{"formula": "LuIn2Al", "sg": "P4/mmm", "xc": "HSE12s", "bulk elastic modulus [GPa]": 64}
{"formula": "Ir7Mn", "sg": "#225", "xc": "SevenNet-0 (machine-learned potential)", "remark": "not the ground state", "bulk elastic modulus [GPa]": 328}